1. the aqueous cleavage of the Si-N bond of Si(NH2)3-NHSi(OH)3 (a cluster model of silicon nitride) by HF with H3O⁺, 3 further explicit waters, etchant at 1 mol/L, its parts already together, associative path: LC-ωPBE-D3(BJ)/SMD//B3LYP-D4 (remark: this method missed its lab check; the change with temperature is unreliable; probably overstates the barrier, as another protonated group would leave first; ωB97M-V's Si-N barriers are far below those from measured etch rates) log10 of the pseudo-first-order Eyring rate constant per bond in s⁻¹ at 80 °C and 1 mol/L preassociated etchant 4.4
2. gaseous MnEt(CO)3, name: tricarbonyl(ethyl)manganese: ωB97M-V//ωB97X-D3(BJ) (remark: not checked against measurements; a ground state's spin is unsure) adiabatic ionization energy (rearranged cation) 6.85 eV
3. dissociation of adsorbed Al(CH3)Cl into adsorbed Al(CH3) and Cl on Ni(111): harmonic transition-state theory on rev-vdW-DF2 (remark: this method missed its lab check on barriers; the saddle is mainly another motion than the bond's breaking) log10 kf(200 °C) in s⁻¹ 11.6, log10 kf(300 °C) in s⁻¹ 11.7, log10 kf(400 °C) in s⁻¹ 11.8, log10 of the reverse rate constant in s⁻¹ at 300 °C, per site at unit coverages 10.1
4. clean Ge(100)-p(2×2) with buckled dimers, surface Ge atom (bonded to 2 Ge, and to O of the adsorbate; 0.8 Å below the adsorbate-free surface's top heavy atom) beside adsorbed atomic O, coverage 0.78 per nm²: r2SCAN ΔSCF on r2SCAN+rVV10 geometries (remark: a 3p hole stands in for the 3d one; a bond of the surface opens; less sure, as electrons probably drifted into a level that the hole pulls down) Ge 3d5/2 binding energy (referenced to the vacuum level of the adsorbate-free surface, calibrated to one measured line) 34.45 eV, ΔEB(Ge 3d5/2) relative to the substrate line 0.65 eV, final-state contribution to the Ge 3d5/2 core-level shift relative to the substrate peak -0.03 eV
5. gas-phase N2H4 activation by RhCl3 through oxidative addition to yield Rh(NH2)2Cl3: PW6B95-D3(BJ)//ωB97X-D3(BJ) (remark: the same calculation in ωB97M-V missed its lab check on activation energies; a ground state's spin is unsure; spin-contaminated) H(TS) − ΣH(isolated starting reactants) at 298 K for step 2 of 2 on the singlet path -2.1 kJ mol⁻¹
6. amorphous In-Ga-Zn oxide (In:Ga:Zn = 1:3:2), In atom (neighbours O at 2.02, 2.15, 2.15 and 2.61 Å; nearest metal Ga at 2.94 Å; 2.02 Å from the defect) with the most spin in its sphere at an O vacancy with one H 2.4 Å away (charge 0; as H on metal; the missing O was bonded to 2 In, 1 Ga and 1 Zn; the metals nearest to the vacant site are In at 2.0 Å, In at 2.1 Å, Ga at 2.2 Å, Zn at 2.5 Å and Zn at 3.6 Å): r2SCAN (remark: a learned potential made the glass; this form is never the stable one in HSE06) spin-up minus spin-down s-electron count in the atomic PAW sphere 0.145 electrons, p component of the local spin magnetization in the PAW sphere 0.091 electrons, local d spin magnetization in the PAW sphere 0.001 electrons
7. amorphous In-Ga-O with In:Ga = 3:1, O atom (bonded to 4 In; 2.47 Å from the defect) at an O vacancy with one H 2.3 Å away (charge -1; as H on metal; the missing O was bonded to 3 In; the metals nearest to the vacant site are In at 1.3 Å, In at 2.0 Å, In at 2.5 Å, In at 3.7 Å and In at 3.8 Å): r2SCAN (remark: such values missed their lab check; a learned potential made the glass; the structure isn't a minimum in HSE06; it may ionize in a larger cell; metals trap two of the electrons, and in HSE06 such forms are almost never as stable as charge +1) ¹⁷O NMR quadrupolar coupling parameter C_Q 2.53 MHz, EFG asymmetry parameter η 0.42
8. wurtzite AlN [P63mc], Ag_Al, charge 0, spin 1, about C1 symmetry, nucleus: Al with 4 N at 1.87 to 1.89 Å, 1.87 Å from the atom with the most spin, the higher in axial coupling's size of 2 such: DD-PBE0 on HSE06 geometries ²⁷Al quadrupolar coupling constant -2.75 MHz, Voronoi spin population of the atom 0.002 electrons
9. hydroxyl-terminated α-Al2O3(0001) (15.3 μ-OH/nm²), band of the Al-O stretch of OH bonded to two Al and Zn (one mode per cell) at the reacting site after the step O-SiMe3* + ZnEt2 → O-ZnEt* + SiMe3Et (earlier: SiMe3(NMe2) binds at O-H and loses NMe2 as HNMe2), 1.4 nm² cell: r2SCAN+rVV10 (remark: not checked against measurements; the product may have lower forms; less sure, as it couples to atoms that were held) infrared intensity I⊥ (per cell, field perpendicular to the surface plane) 12 km/mol
10. polar Pca2_1 HfO2(001) slab between the (110) faces of two molybdenum electrodes shorted together, 8 cation planes thick, bcc Mo strained to fit the film, abrupt single-domain model, polarization counted from cubic fluorite, with 1 O removed for each outermost cation at its top interface, polarized away from the top interface: r2SCAN+rVV10 (remark: not checked against measurements; an energy is sensitive to the k-mesh; includes any change in the interface's reconstruction) uncorrected ΔE_red (stoichiometric → reduced interface, vs. O2 at 0 K) 4.56 eV per O removed
11. rhombohedral BaTiO3, Rh_Ti: r2SCAN shortest Rh–O bond length, q = +2 1.93 Å, off-center displacement of Rh (charge state +2) 0.13 Å, shortest Rh–O bond length, q = +1 1.90 Å, off-center displacement of Rh (charge state +1) 0.11 Å, shortest Rh–O bond length, q = 0 1.98 Å, off-center displacement of Rh (charge state 0) 0.11 Å
12. an O vacancy with added H near the interface of amorphous SiO2 on amorphous InGaZnO4, 3.1 Å into the amorphous InGaZnO4 from interface 2: r2SCAN (remark: one site in one model; a metastable level in HSE06; the glass itself may hold the carrier; the passivant doesn't stay bonded at the defect; its depth differs with its charge; the same calculation in HSE06 missed its lab check) Fermi level above the amorphous InGaZnO4 VBM at which charge states +2 and +1 have equal formation energy 1.01 eV
13. AlClI3* → AlI3* + Cl* step on a η2-CuAl(001) slab with Al/Cu termination, Miller indices referred to axes b < c < a: rev-vdW-DF2 (remark: this method missed its lab check) forward activation barrier from the adsorbed reactant 0.02 eV
14. zircon-type HfSiO4, Y_Hf-Vac_O pair, charge 0, spin 1/2, about Cs symmetry, nucleus: Y with 7 O at 2.17 to 2.36 Å, part of the defect, 3.66 Å from the atom with the most spin: r2SCAN on HSE06 geometries (remark: this charge is never the stable one; the isotropic part lacks core polarization) ⁸⁹Y isotropic hyperfine coupling constant -11.2 MHz, Y-89 axial HFCC b (A∥ = a_iso + 2b) -2.83 MHz
15. decomposition of NH3* to NH2* + H* over Ir(111) in the presence of coadsorbed cyclopentadienyl (Cp) at 1.2 nm⁻², 1.61 nm² cell: r2SCAN+rVV10//rev-vdW-DF2 (remark: the same calculation in rev-vdW-DF2 missed its lab check on clean surfaces' barriers; the clean surface's cell may differ in width) ETS(covered) − ETS(clean), both relative to the gas phase 0.20 eV
16. amorphous In-Ga-Zn oxide (In:Ga:Zn = 1:1:2), O atom (bonded to 2 Ga and 2 Zn; 3.53 Å from the defect) at an O vacancy with one H 4.8 Å away (charge -1; as H on metal; the missing O was bonded to 1 In and 2 Zn; the metals nearest to the vacant site are In at 1.4 Å, Zn at 2.0 Å, Zn at 2.5 Å, Zn at 3.1 Å and Zn at 3.3 Å): LAK on r2SCAN geometries (remark: such values missed their lab check; a learned potential made the glass; metals trap two of the electrons, and in HSE06 such forms are almost never as stable as charge +1) ¹⁷O NMR quadrupolar coupling parameter C_Q -1.37 MHz
17. aqueous oxidation of the Ge-Ge bond of Ge(OGeH3)2(GeH3)-GeH3 (a cluster model of germanium under its native oxide) by peracetic acid, 3 further explicit waters, etchant at 1 mol/L, multistep oxidation: ωB97M-V/SMD//B3LYP-D4 (remark: this method missed its lab check) electronic energy change on forming the reactant complex from the isolated reactants -54.9 kJ mol⁻¹, relative electronic energy of TS1 (Ge–O formation and 4 H transfers, separated reactants taken as zero) 14.2 kJ mol⁻¹, electronic energy of the intermediate (IM, adduct) relative to the separated-reactant asymptote -40.3 kJ mol⁻¹, electronic energy of the post-reactive complex measured from the reactants at infinite separation -441.2 kJ mol⁻¹
18. amorphous In-Ga-O with In:Ga = 1:1, O atom (bonded to 1 In and 3 Ga; to 1 In and 2 Ga without the defect; 3.41 Å from the defect) at interstitial H (charge -1; as a hydroxyl; nearest metals Ga at 2.3 Å, Ga at 2.5 Å, In at 2.6 Å, Ga at 2.6 Å and In at 2.9 Å): LAK on r2SCAN geometries (remark: such values missed their lab check; a learned potential made the glass; metals trap two of the electrons, and in HSE06 such forms are almost never as stable as charge +1; includes a lasting rearrangement of the glass) ¹⁷O NMR quadrupolar coupling parameter C_Q -2.71 MHz
19. chlorine-on-oxygen substitutional defect in amorphous indium-gallium-zinc oxide (In:Ga:Zn molar ratio of 1:2:1), at an O site originally bonded to Ga at 1.85 Å, Zn at 1.94 Å, In at 2.27 Å: HISS (remark: a learned potential made the glass; not checked against measurements; one site in one model) Fermi level, counted upwards from the conduction band minimum, at which the ion takes two electrons and parts into a neutral O vacancy and a distant ion (charge +1) 0.04 eV
20. cubic Y2O3, Ni_Y, on the Y site with 6 O neighbours at a mean 2.28 Å, net spin 2 μB at charge -1 and 1 μB at charge -2, in a metastable form at charge -1: HSE06 (remark: such energies were too low in their lab check) E_abs for electron photoemission to the conduction band from q = -2 (vertical) 2.78 eV
21. baddeleyite (ZrO2), C_O-Ga_Zr pair, charge 0, spin 1/2, on the O site with 3 Zr at a mean 2.09 Å, about C1 symmetry, nucleus: Ga with 3 O at 1.86 to 1.99 Å and 1 C at 1.92 Å, part of the defect, 1.92 Å from the atom with the most spin: HSE06 (remark: this charge is never the stable one; the isotropic part lacks core polarization) ⁶⁹Ga principal hyperfine coupling constant (smallest in magnitude) -133 MHz, gallium-69 hyperfine parameter along the principal axis of second-strongest coupling -151 MHz, largest-magnitude principal value of the ⁶⁹Ga hyperfine tensor -152 MHz
22. gas-phase protolysis Pt(CH3)2CpF + HF → Pt(CH3)CpF2 + CH4: ωB97X-D3(BJ) length of the new platinum–fluorine bond in the first reaction product 1.96 Å, Mayer bond order of the new Pt-F bond in the first product 0.68, Hirshfeld atomic charge of platinum in product 1 0.59 e, new H–C bond length in the second product 1.10 Å, MBO(H–C) for the new bond in the second product 1.00
23. surface-bound Si(CH3)2(N(C(CH3)(NCH3))(CH3)) splitting into surface-bound Me-amd and Si(CH3)2 on Co(0001), Me-amd: N,N'-dimethylacetamidinate: RPBE//rev-vdW-DF2 forward activation barrier from the adsorbed reactant 0.35 eV
24. TaSi2 [P6222], free-standing 0.47 nm diameter [0001] nanowire, 8 atoms per repeat, as Ta3Si5: PBEsol on rescaled r2SCAN geometries Fermi-level DOS per atom 0.847 states/(eV atom)
25. hydroxylated m-HfO2(-111) with terminal and bridging OH coverages of 2.3 and 2.3 nm⁻², O atom (in C6H14O2Ti; bonded to C and Ti, and to Hf of the surface) of the adsorbed product of the step O-H* + O-Ti(OiPr)3* → (O)2Ti(OiPr)2* + iPrOH (earlier: Ti(OiPr)4 binds at O-H and loses OiPr as iPrOH), coverage 0.76 per nm²: r2SCAN ΔSCF on r2SCAN+rVV10 geometries (remark: not checked against measurements; the product may have lower forms) O 1s binding energy shift referenced to the O bonded to C and Ti in gas-phase TTIP -0.41 eV, initial-state part of the O 1s shift (relative to O bonded to C and Ti in gaseous Ti(OiPr)4) 0.59 eV, final-state (screening) part of the O 1s shift (relative to O bonded to C and Ti in gaseous Ti(OiPr)4) -1.00 eV
26. diffusion of H toward the bulk at the stepped Rh(211) surface, the most weakly bound atom of an adsorbed layer of 15.5 H atoms/nm² (11 per cell), with the others left on the surface, from its most stable site up to 2.15 Å deep to that 2.15 to 4.3 Å deep: RPBE on rescaled rev-vdW-DF2 geometries (remark: not checked against measurements) ZPE-uncorrected overall barrier 0.41 eV
27. perovskite SrZrO3 supercell of 8 formula units with 2 Sr replaced by Gd and another 1 Sr removed, lowest arrangement found, stress-free, space group Pm, pseudocubic axes a ≤ b ≤ c: PBEsol (remark: the same calculation in r2SCAN+rVV10 missed its lab check; the cell is polar, so this may be a frozen ferroelectric's response) soft-mode frequency (E ∥ a) 82 1/cm, polar soft-mode frequency ωSM along b 201 1/cm, soft phonon frequency for polarization along c 199 1/cm, soft-mode share of the a-axis lattice permittivity 0.22, Δε_soft/ε_ion along b 0.11, ratio of the soft-mode dielectric strength to the ionic permittivity along c 0.11
28. short-circuited Pt(111)/wurtzite Al0.67Sc0.33N(0001)/Pt(111) capacitor, 8 cation planes thick, ordered alloy with zigzag chains of the rarer cation, fcc Pt strained to fit the film, abrupt single-domain model, polarized from bottom to top, with one added H atom in the top electrode, one per 55 Å², neutral cell, planes counted from the interface that the polarization points away from: r2SCAN+rVV10 (remark: not checked against measurements) layer-resolved out-of-plane cation–anion polar shift (cation layer 1) 0.44 Å, layer-resolved out-of-plane cation–anion polar shift (cation layer 2) 0.52 Å, layer-resolved out-of-plane cation–anion polar shift (cation layer 3) 0.51 Å, layer-resolved out-of-plane cation–anion polar shift (cation layer 4) 0.51 Å, layer-resolved out-of-plane cation–anion polar shift (cation layer 5) 0.51 Å, layer-resolved out-of-plane cation–anion polar shift (cation layer 6) 0.51 Å
29. cubic InP [F-43m], Vac_In-H_i pair, charge -1, spin 1/2, about Cs symmetry, nucleus: In with 4 P at 2.54 to 2.57 Å, 2.56 Å from the atom with the most spin, mean of 2 alike: DD-PBE0 on HSE06 geometries (remark: the isotropic part lacks core polarization) ¹¹⁵In isotropic hyperfine constant -88.6 MHz, axial component of the ¹¹⁵In hyperfine tensor, (A∥ − a_iso)/2 -2.28 MHz
30. tungstenite (WS2) [P63/mmc], Cl_S-H_i pair, 2H polytype, at the measured lattice, charge 0, Cs symmetry, local vibrational mode: the 3rd highest of 6, a bend or wag of H across its bonds to W and Cl: r2SCAN harmonic frequency 647 1/cm, ω_harm (defect H → D) 485 1/cm
31. amorphous In-Zn-O with In:Zn = 1:2, Zn atom (bonded to 5 O; to 4 O without the defect; 3.90 Å from the defect) at an O vacancy (charge +2; the missing O was bonded to 2 In and 2 Zn; nearest metals In at 2.4 Å, Zn at 2.5 Å, Zn at 2.7 Å, In at 2.8 Å and Zn at 2.9 Å): r2SCAN (remark: such values missed their lab check; a learned potential made the glass; includes a lasting rearrangement of the glass; the sign means little, as η is near 1) zinc-67 quadrupolar coupling C_Q -13.2 MHz, EFG asymmetry parameter η 0.90
32. amorphous InGaZnO4 with a surface OH density of 6.9 nm⁻², reaction OH* + MeOH → OMe* + H2O (surface group's replacement), 1.16 nm² cell: HSE06-D3(BJ)//r2SCAN+rVV10 (remark: not checked against measurements; one patch of a glass that a learned potential made; the barrier may be largely the molecule's release from another site) ΔE‡ relative to the adsorbed reactants 0.77 eV, E(TS) − E(separated reactants) -0.12 eV, reverse barrier from the adsorbed products 0.47 eV, largest energy rise from any state to any later state along the reaction coordinate, including product desorption 0.92 eV